{"formula": "SrAgCu", "case": "(11-20) film, about 11 Å thick, with Cd for the outermost Ag", "xc": "HISS", "work function [eV]": 3.40}
{"formula": "NbMoPt2Al4", "sg": "Pmm2", "case": "neutral Mo vacancy, 32-atom cell, from the pure elements", "xc": "HSE", "remark": "doubtful: it includes the strain energy of another functional's geometry", "defect formation enthalpy ΔH_f [eV]": -0.73}